Simulation summary

| compound | symmetry | system | functional | remark | vacancy–solute binding energy, positive for attraction [eV] |
|---|---|---|---|---|---|
| cubic RuSi (ruthenium monosilicide) | Pm-3m | rhodium diffusion by exchange with a vacancy, occupying the Ru lattice site, associated with a missing Ru atom | optB86b-vdW on r²SCAN geometries | not checked against measurements | 0.18 |
| hexagonal HfB2 (hafnium diboride) | P6/mmm | lanthanum diffusion by exchange with a vacancy, occupying the Hf lattice site, associated with a missing Hf atom | r²SCAN | not checked against measurements; may not be converged with the cell's size | -0.05 |